Within HSE06, orthorhombic Ca4Co2NiPtN4 (Fmmm) is found to have a bulk modulus of 119 GPa.